Calculated properties

the gas-phase dissociation Ru(acac)3 → Ru(acac)2 + acac (acac: acetylacetonato) was studied in B2GP-PLYP-D3(BJ)//ωB97X-D3(BJ) (remark: not checked against measurements), where its dissociation energy at 0 K equals 3.33 eV.
a rearranged form of amorphous SiO2 with free OH, after adsorbing 2.8 HCl per nm² (1.45 nm² cell) was studied in r²SCAN+rVV10 (remark: a rebuilt layer, which a real surface needn't reach; one patch of a glass that a learned potential made), where its average Bader charge, before surface modification, on surface O atoms that receive 1 added H equals -1.59 e, its mean net atomic charge (Bader) after modification, surface O with 1 added H neighbors equals -1.38 e, its initial mean bond distance to back-bonded Si neighbours, intact bonds, for surface O that takes up 1 added H equals 1.650 Å and its final mean length of surviving O–Si back bonds at surface O coordinated by 1 added H equals 1.626 Å.
the reconstructed clean β-Ga₂O₃(010) surface after adsorption of 7.3 H/nm² (lateral cell area of 1.37 nm²) was studied in r²SCAN+rVV10 (remark: a rebuilt layer, which a real surface needn't reach), where its ΔE_vac vs. the unmodified surface (referenced to the potential deep in the slab) equals -1.61 eV.
Within ωB97M-V//ωB97X-D3(BJ), gaseous ZrCpCl3 (name: trichloro(cyclopentadienyl)zirconium) is found to have a contribution of carbon 2p atomic orbitals to the molecular orbital that loses an electron on vertical ionization of 72 %, a contribution of chlorine 3p atomic orbitals to the molecular orbital that loses an electron on vertical ionization of 19 %, a contribution of zirconium 4d atomic orbitals to the molecular orbital that loses an electron on vertical ionization of 6 % and an RMS radius of the vertically ionized orbital of 2.1 Å.
The reaction C6H11* + H2 → C6H12 + H* at a full inhibitor layer of 3-hexyne (bound by hexyne + H* → C6H11*; 2.8 per nm²) on Cu2O(100) with 5.6 bridging OH per nm² (a model of copper's native oxide) (1.43 nm² cell) was studied in r²SCAN+rVV10 (remark: this method missed its lab check on layers' densities and losses; a spin crossing wasn't calculated), where its ETS − EIS, with the adsorbed state as initial state (IS) equals 1.89 eV and its transition-state energy referenced to the reactants at infinite separation equals 1.84 eV.
Within rev-vdW-DF2//r²SCAN+rVV10, the etch step PF3(g) → F (on 2 Zn) + PF2 (on 1 O and 1 Zn) (PF3 breaking its P-F bond) on adsorbate-free wurtzite-type ZnO(101̄0) (periodic slab with a lateral area of 1.34 nm²) (remark: not checked against measurements; the path starts from an adduct; the saddle covers only a later part of the step; the saddle covers only part of the step) is found to have a ΔE‡_rev of 0.02 eV.
Within r²SCAN ΔSCF on r²SCAN+rVV10 geometries, a C atom (in C4H10O3P; bonded to 3 H and C) of reacted BuPO3H2 (split into C4H10O3P (on Zr) and H (on O)) on hydroxylated monoclinic ZrO₂(1̄11) surface (4.5 bridging OH/nm²) (at a coverage of 0.75/nm²) (remark: its lab check passed, but had no case like this; other products may be lower) is found to have an EB(C 1s) (adsorbate-free surface E_vac = 0, calibrated to one experimental line) of 289.70 eV.
Ta(CH₃)(NH)Cl₂* → Ta(CH₃)NCl₂* + H* on the N-terminated ε-TaN(101̄1) surface was studied in harmonic transition-state theory on RPBE//rev-vdW-DF2 (remark: the barrier may be far too high, as the path may not begin at the reactant's lowest pose), where its log10 kf(200 °C) in s⁻¹ equals 1.6, its log10 kf(300 °C) in s⁻¹ equals 3.8, its log10 kf(400 °C) in s⁻¹ equals 5.4 and its log10 of the reverse reaction rate per site in s⁻¹ at unit coverages and 300 °C equals -3.0.
Within RPBE + dilute-defect thermodynamics with r²SCAN vibrations, interstitial Pt (Ptᵢ) in PtAl [P2₁3] (lowest-energy non-dumbbell interstitial found, in an open site) (remark: not checked against measurements) is found to have a log10 ceq (per lattice site) at 400 °C, stoichiometric composition of -24.4, a log₁₀ of the thermal-equilibrium defect concentration per lattice site at 400 °C for an 0.2 at.% Al excess of -30.1 and a log₁₀ of the thermal-equilibrium defect concentration per lattice site at 400 °C for an 0.2 at.% Pt excess of -20.6.
gaseous SiF2(OH)2 (name: difluorodihydroxysilane) was studied in ωB97X-D3(BJ), where its distance between the central Si atom and a coordinating F atom equals 1.580 Å, its distance between the central Si atom and a coordinating O atom equals 1.621 Å, its F–Si–F angle equals 106 deg, its minimum bond angle θ(F–Si–O) equals 107 deg, its largest angle subtended at Si by F and O equals 112 deg and its O–Si–O angle equals 110 deg.
the third transition state (TS3) on the pathway in which HF₂⁻ attacks Si(GeH₃)(OH)₂-GeH₃ (a cluster representing SiGe) in water and cleaves its Si–Ge bond (no further explicit waters, etchant at 1 mol/L, associative path; at this point: 2 H transfers) was studied in ωB97M-V/SMD//B3LYP-D4, where its charge of the central Si in Knizia's intrinsic atomic orbital scheme equals 1.61 e and its IAO charge on the leaving Ge equals -0.19 e.
Ti(CH3CH(CH3)O)2(NH2) adsorbed on N/Ti-terminated TiN(100) was studied in rev-vdW-DF2, where its closest Ti(ads)–N(surf) contact equals 1.92 Å, its shortest bond from adsorbate Ti to surface Ti equals 2.72 Å, its closest O(ads)–Ti(surf) contact equals 2.13 Å, its closest N(ads)–Ti(surf) contact equals 2.27 Å, its length of the C–C bond in the adsorbed state equals 1.52 Å and its maximum Ti–O bond distance in the adsorbate equals 1.93 Å.
Within r²SCAN+rVV10, MoOCl4 adsorbed on a full inhibitor layer of butylphosphonic acid (bound by BuPO3H2 → PC4H10O3* + ½ H2; 5.4 per nm²), less one molecule per cell, on bare tungsten(110) (lateral cell area: 1.48 nm²) (remark: the adsorbed precursor is ionized, so this holds only at about one per cell; the reference layer relaxed to a lower form) is found to have a smallest separation between an Mo atom of the molecule and an H atom of an inhibitor of 3.00 Å, a z-position of the precursor Mo relative to the top heavy atom of the undisturbed layer of 0.1 Å and a net QTAIM (Bader) charge of the adsorbed species of -0.91 e.
Within ωB97M(2)//PBE0-D3(BJ), the gas-phase reaction cyclo[CH2CH2CH2CH2CH2CH2CHCH] → cyclo[CH2CH2CH2CHCH2CH2CHCH] + H (remark: not checked against measurements) is found to have a reaction enthalpy at 298 K of 386.8 kJ/mol.
Within r²SCAN, an Al–N defect pair (Al_Ga–N_O) in InGaZnO₄ [P2/m] (Ga and Zn ordered in rows, charge +2, C1 but nearly Cs symmetry, atom: the defect's N, with 1 O, 1 Al and 2 Zn as neighbours) (remark: the defect has a further local mode, which wasn't calculated) is found to have a largest wavenumber from the one-atom partial Hessian (rest of the lattice frozen) of 742 cm^-1, an Einstein-oscillator wavenumber ν̃_E for one atom vibrating along its second-stiffest axis in an otherwise rigid lattice of 647 cm^-1 and a ν̃_E (softest axis, all other atoms fixed) of 369 cm^-1.
the reaction CH2C* → CHC* + H* on Si-terminated tetragonal MoSi2(112) was studied in RPBE//rev-vdW-DF2 (remark: the surface itself rearranges), where its forward activation barrier from the adsorbed reactant equals 1.50 eV.